Simulation summary

## AgCu$_{3}$ in Pm-3m, cubic, cell parameters taken from Pt$_{3}$Ag
r²SCAN+SOC results
average DOS within approximately ±0.2 eV of the Fermi level: 0.357 states/eV per atom

## PbNi$_{2}$Co in P4/mmm, tetragonal
optB88-vdW+SOC results
net spin moment: 0.28 Bohr magnetons per atom

## Nb2MoAl7Co in Cm
AM05 results
average DOS within approximately ±0.4 eV of the Fermi level: 0.465 states/eV per atom

## NiW$_{2}$TiSi$_{4}$ in Pm, monoclinic, uniaxial strain ∥ [010]: -1.2%
PET-OMat-S (machine-learned potential) results
remark: doubtful: it relaxed to a cell whose proportions differ from the given one's by over 8%
E$_{strain}$: 0.624 meV per atom
uniaxial tensile stress (negative in compression): -1.035 GPa

## ZrSe$_{3}$ in P2$_{1}$/m, monoclinic
HSE06+D3(BJ) results
theoretical minimum vertical band gap: 1.381 eV

## AgCoW$_{2}$ in Pmm2, orthorhombic, under 4 GPa pressure
EAM (force field) results
mean atomic volume: 15.6 Å³ per atom

## WC-type MoC
MS2 results
mean atomic volume: 10.2 Å³ per atom

## Re$_{7}$V in P4/mmm, tetragonal, cell parameters taken from VW$_{7}$
DFT (PBEsol) results
theoretical band gap: 0.00 eV